DFT results

According to r2SCAN, the Ba_Hf–Cu_i center in m-hafnium(IV) oxide (defect charge of -3) has a Bader charge of one O atom 1.8 Å from the defect center of -1.26 e, a Bader charge of one O atom 2.1 Å from the defect center of -1.34 e, a mean QTAIM charge q(O) of 2 atoms 2.5 Å from the centre of the defect of -1.33 e, a Bader charge of one O atom 2.6 Å from the defect center of -1.30 e, a partial charge q from Bader analysis of one Hf atom 2.7 Å away from the defect center, the lower in signed value of 2 types there of 2.48 e and a q_Bader(Hf) for one atom 2.7 Å from the defect center (higher of 2 distinct values at this distance) of 2.55 e.

According to r2SCAN, the Se_O defect in baddeleyite (zirconium(IV) oxide) (charge +2, on the O site with 3 Zr at 2.05 to 2.16 Å, atom: O with 1 Se at 1.92 Å and 3 Zr at 2.21 to 2.24 Å, 1.9 Å from the defect) has a ground-state q_Bader(O) of -1.19 e and a change in O Bader charge relative to the perfect crystal of 0.11 e.